DFT-PBEsol run on Ca2Sc3N4 [R-3m] finished: bulk elastic modulus = 92 GPa
r2SCAN+rVV10 run on Cs2In2O3 [Pnc2] finished: bulk elastic modulus = 50 GPa
DFT-r2SCAN run on Li3MgHf8Zr4N16 [C2/m] finished: bulk elastic modulus = 251 GPa
DFT-r2SCAN run on Be5PtTe6 [P42/mmc] finished: bulk elastic modulus = 64 GPa
r2SCAN+rVV10 run on AuAlTe2 [I-42d] finished: bulk elastic modulus = 59 GPa
r2SCAN+U run on VO(OH) [Pc] finished: bulk elastic modulus = 153 GPa
r2SCAN+rVV10 run on CaHf3S6 [C2/m] finished: bulk elastic modulus = 57 GPa
r2SCAN+U run on MgFeTi4O10 [Amm2] finished: bulk elastic modulus = 181 GPa
DFT-r2SCAN run on PbSi2O6 [P-31m] finished: bulk elastic modulus = 217 GPa
r2SCAN+rVV10 run on TlOs3O9 [P6/mmm] finished: bulk elastic modulus = 204 GPa
DFT-r2SCAN run on Pt6HfO8 [Fm-3m] finished: bulk elastic modulus = 192 GPa
r2SCAN+rVV10 run on Se11S [C2] finished: bulk elastic modulus = 20 GPa
r2SCAN+rVV10 run on MgZnTe2 [I-42d] finished: bulk elastic modulus = 45 GPa
r2SCAN+rVV10 run on Li3Hf3Ta2Co5Ge5 [R3m] finished: bulk elastic modulus = 169 GPa
DFT-r2SCAN run on Hf3ZrO8 [P-42m] finished: bulk elastic modulus = 197 GPa
r2SCAN+rVV10 run on BaScSi [P4/nmm] finished: bulk elastic modulus = 41 GPa